Calculated properties

DFT-HSE06 predicts that LiLuO2 in I4_1/amd, no. 141 has a computed energy gap of 5.88 eV.
DFT-r2SCAN gives LaRh2O6 in P-31m, no. 162 a computed energy gap of 0.18 eV.